Calculated properties

NiCu (Cmmm, No. 65) / PBEsol / average volume per atom 10.9 Å³/atom
Pt2Ni2GeSi3 (Pm), +3.6% uniaxial strain along [001] / PET-OMat-S (machine-learned potential) / average volume per atom 14.2 Å³/atom